{"compound": "a free-standing (201) film of 3 cation layers cut from antipolar orthorhombic (Pbca) ZrO2", "system": "indexed on a 10.1 × 5.3 × 5.1 Å cell, bare", "method": "one-shot HSE06 on r²SCAN+rVV10 orbitals and geometries", "remark": "not checked against measurements; the film left that phase as it relaxed, and what it became depends on the search", "excess energy per surface area (mean of both faces, relative to the crystal) [J/m²]": 1.272, "energy relative to the bulk monoclinic (P21/c) phase [meV per cation]": 1051.0}
{"compound": "unsupported (101) nanosheet comprising 3 cationic layers of m-HfO₂ (P21/c)", "system": "nothing adsorbed on either face", "method": "one-shot HSE06 on r²SCAN+rVV10 orbitals and geometries", "remark": "not checked against measurements; the film left that phase as it relaxed, and what it became depends on the search", "excess energy per surface area (mean of both faces, relative to the crystal) [J/m²]": 1.401, "energy relative to the bulk monoclinic (P21/c) phase [meV per cation]": 1190.4}
{"compound": "polar o-phase (Pca21) Hf₀.₅Zr₀.₅O₂ (001) film with 6 layers of metal ions and vacuum on both sides", "system": "polarization along c, Hf and Zr on alternating planes, (1×2) surface cell of 53 Å² with 1 OH⁻ bound to the positive side and 1 H⁺ to the negative side", "method": "r²SCAN on r²SCAN+rVV10 geometries", "remark": "not checked against measurements; includes the effect of the field from its faces' net charge", "excess energy per surface area (mean of both faces, relative to the crystal and free H2O at 0 K) [J/m²]": 1.517, "energy relative to the bulk monoclinic (P21/c) phase and free H2O at 0 K [meV per cation]": 472.5}